First-principles data

LaPtAs (I41md); MACE-MPA-0 (machine-learned potential); shear modulus (VRH average): 27.55 GPa; VRH Young's modulus: 75.51 GPa; C11: 137.2 GPa; C12: 67.12 GPa; C13: 75.16 GPa; C33: 172.5 GPa
Tl2LiGaF6 (Fm-3m); PET-MAD-S 1.6 (machine-learned potential); shear modulus (VRH average): 15.96 GPa; VRH Young's modulus: 43.23 GPa; C11: 56.13 GPa; C12: 45.97 GPa; C44: 32.66 GPa; Hill-averaged Poisson ratio: 0.354
Nb2Pt2GeSi (Pmc21); PET-OMat-S (machine-learned potential); shear modulus (VRH average): 78.39 GPa; VRH Young's modulus: 208.5 GPa; Hill-averaged Poisson ratio: 0.330; polycrystalline longitudinal sound velocity: 5.113 km/s; transverse elastic wave velocity in the polycrystal: 2.578 km/s; Debye characteristic temperature from elastic data: 342.4 K
LaZnAl2Si (I4mm); PET-OMAD-S (machine-learned potential); shear modulus (VRH average): 32.64 GPa; VRH Young's modulus: 86.28 GPa; C11: 111.2 GPa; C12: 69.70 GPa; C13: 59.80 GPa; C33: 124.0 GPa